Computed values

At the HISS level, the (101) surface of CoCu2Br4 (space group #121) (t_film = 4.9 Å) (remark: doubtful: it includes the strain energy of another functional's geometry) shows a surface energy of 0.08 J/m².

According to DFT-LDA, the (100) surface of CdHg2SeTe2 (space group Imm2) (9.0 Å film) (remark: doubtful: it includes the strain energy of another functional's geometry) has a surface energy of 0.29 J/m².

According to PET-MAD-S 1.6 (machine-learned potential), the (100) surface of Rh3Al (space group I4/mmm) (3.8 Å film) has a surface energy of 2.36 J/m².

According to PET-OMAD-S (machine-learned potential), the (11-20) surface of In2Pt4LaCa (space group #187) (t_film = 11.5 Å) has a surface energy of 1.02 J/m².

At the DFT (PBEsol) level, the (110) surface of Y3Sc7 (space group C2/m) (9.0 Å film) shows a surface energy of 1.28 J/m².

At the DFT-LDA level, the (100) surface of PtK2As2 (space group #63) (t_film = 9.5 Å) (remark: doubtful: it includes the strain energy of another functional's geometry) shows a surface energy of 0.47 J/m².

At the HSE06 hybrid DFT level, the (11-20) surface of Co2NiGe2 (space group #187) (t_film = 5.8 Å) (remark: not the ground state; doubtful: it includes the strain energy of another functional's geometry) shows a surface energy of 1.24 J/m².

At the r2SCAN+SOC level, the (10-10) surface of Mo3Ti3Ge2Si (space group #189) (t_film = 6.0 Å) (remark: doubtful: it includes the strain energy of another functional's geometry) shows a surface energy of 2.21 J/m².